First-principles data

monoclinic La8Cu2Ag (C2/m)
functional: r2SCAN
average distance from the Cu site to its 7 nearest neighbors: 3.122 angstrom